interfacial B in the Mo(110)/Ta-TaN(0001) coincidence interface (Ta-terminated TaN, WC structure type) (one solute atom per 1.05 nm², matched at 15:14 surface cells, rotated by 0.4°, TaN strained by 1.4% and -0.7%) was studied in PBEsol (remark: the same calculation in r2SCAN missed its lab check; an idealized interface, with no sites tried inside the TaN), where its Rice-Wang change in work of separation per solute atom, solute on the TaN fracture surface (negative if embrittling) equals 0.42 eV.

Within r2SCAN, an atom of phosphorus in place of silicon at the coincidence boundary between (0001)-oriented titanium and the Si-terminated (111) face of CoSi<sub>2</sub> (one solute atom per 0.86 nm², matched at 7:12 surface cells, rotated by 10.9°, Ti strained by -2.2% and -2.2%) (remark: this method missed its lab check; an idealized interface, with no sites tried inside the Ti; the partner has distorted; the fracture surfaces are metastable; the host has moments that may be an artifact; the interface was relaxed in a higher electronic state; the conductor would break within itself first) is found to have a Rice-Wang change in work of separation per solute atom, solute on the CoSi<sub>2</sub> fracture surface (negative if embrittling) of -0.16 eV and a solute effect on work of separation, ΔW<sub>sep</sub> per unit area, solute on the CoSi<sub>2</sub> cleavage surface of -0.03 J/m^2.

Within PBEsol, N at the coincidence interface of Mo(110) with Ru(0001) (one solute atom per 1.05 nm², matched at 15:16 surface cells, rotated by 24.7°, Ru strained by 3% and 0.9%) (remark: the same calculation in r2SCAN missed its lab check; an idealized interface, with no sites tried inside the Ru) is found to have an effect of solute on work of separation, per solute atom, Rice-Wang (positive = cohesion-enhancing, negative = embrittling), Ru-side fracture surface carrying the solute of -1.13 eV.

interstitial C at the coincidence interface of tetragonal MoSi2(110) with bcc Ta(110) (one solute atom per 1.06 nm², matched at 3:7 surface cells, rotated by 24.7°, Ta strained by 1.4% and -3.1%) was studied in RPBE (remark: the same calculation in r2SCAN missed its lab check; an idealized interface, with no sites tried inside the Ta; the conductor would break within itself first), where its Rice-Wang change in work of separation per solute atom, solute on the MoSi<sub>2</sub> fracture surface (negative if embrittling) equals 0.68 eV.

Ru at the Σ13 (431) symmetric tilt grain boundary about [-111] in bcc Mo (one solute atom per 1.01 nm²) was studied in PBEsol (remark: only its sign in r2SCAN was checked against measurements), where its Rice-Wang change in work of separation per solute atom, solute at its most stable site on either fracture surface (negative if embrittling) equals 0.06 eV.

Si substituting for Al at the Al<sub>3</sub>Sc(111)/N-terminated TiN(111) coincidence interface (one solute atom per 0.87 nm², matched at 1:4 surface cells, rotated by 0°, TiN strained by -3.4% and -3.4%) was studied in RPBE (remark: the same calculation in r2SCAN missed its lab check; an idealized interface, with no sites tried inside the TiN; the conductor would break within itself first), where its Rice-Wang change in work of separation per solute atom, solute on the Al<sub>3</sub>Sc fracture surface (negative if embrittling) equals -0.36 eV.

Within PBEsol, Ag impurity at the coincidence interface of (111)-oriented Cu and (0001)-oriented Ti (one solute atom per 0.66 nm², matched at 4:3 surface cells, rotated by 30°, Ti strained by -0.6% and -0.6%) (remark: the same calculation in r2SCAN missed its lab check; an idealized interface, with no sites tried inside the Ti; the conductor would break within itself first) is found to have an effect of solute on work of separation, per solute atom, Rice-Wang (positive = cohesion-enhancing, negative = embrittling), Ti-side fracture surface carrying the solute of -0.59 eV.

Cu at the Mo(110)/TiN(111) coincidence interface with Ti-terminated TiN (one solute atom per 0.98 nm², matched at 14:13 surface cells, rotated by 0.8°, TiN strained by 0.2% and -2.7%) was studied in PBEsol (remark: the same calculation in r2SCAN missed its lab check; an idealized interface, with no sites tried inside the TiN), where its effect of solute on work of separation, per solute atom, Rice-Wang (positive = cohesion-enhancing, negative = embrittling), Mo-side fracture surface carrying the solute equals -0.48 eV.